Computed values

| compound | symmetry | case | method | result |
|---|---|---|---|---|
| Sr₆ZrO₈ | Fm3̄m | under 2 GPa | DD-RSH-CAM | calculated energy gap 6.85 eV |
| Cd₂Zn₅Te₇ | R3m | - | r2SCAN | atomic volume 30.4 A^3/atom |
| TaCrSiC₃ | P3m1 | - | PBEsol+DMFT | largest long-lived d-shell local moment in the paramagnetic state 1.682 μB; largest instantaneous d-shell magnetic moment 2.396 μB |
| Na₂HOCl | P2₁/m | - | r2SCAN | lowest Γ-point phonon frequency excluding acoustic modes (imaginary reported as negative) 72.97 1/cm; average electronic part of the relative permittivity 2.345; static refractive index n(0) averaged over directions 1.531 |
| Sc2InYN4 | Cmmm | - | r2SCAN | ΔE_f -1.54 eV per atom |
| HfZrN2 | P4/mmm | - | r2SCAN | ΔE_f -1.91 eV per atom |
| SrSc₂ZrO₆ | P3̄m1 | - | r2SCAN | lowest Γ-point phonon frequency excluding acoustic modes (imaginary reported as negative) 68.45 1/cm |
| AlB | R3̄m | - | HSE06 | calculated energy gap 0.00 eV |
| RhNiP | P4/nmm | - | r2SCAN | ρ_0λ along c 35.02 10⁻¹⁶ Ω m² |
| B2 CoAl | Pm3̄m | under biaxial strain of +1% in the (111) plane | HSE03 | lowest Γ-point phonon frequency excluding acoustic modes (imaginary reported as negative) 323.0 1/cm |
| YIn2Cu3O6 | C2/m | - | r2SCAN | conduction-band effective mass 0.61 m_e |
| PbSi₄C₅ | I4̄ | - | PBEsol | stiffness matrix element C13 123.4 GPa; stiffness matrix element C33 337.3 GPa; stiffness matrix element C44 196.1 GPa; ν (Hill average) 0.189; polycrystalline P-wave velocity 8.520 km s⁻¹; v_t (polycrystal) 5.275 km s⁻¹ |
| In5As4Sb | R3m | -1.5% uniaxial strain along [11-20] | PBEsol | lowest Γ-point phonon frequency excluding acoustic modes (imaginary reported as negative) 26.24 1/cm |
| In₂Al₂P₃Sb | R3m | - | HISS | calculated minimum direct band gap 1.613 eV |
| Ba₃P₂Se₈ | R3̄m | - | HSE06 | calculated minimum direct band gap 1.385 eV |
| Zr₃TaN₄ | Pmm2 | - | PBEsol | bulk modulus B 287 GPa |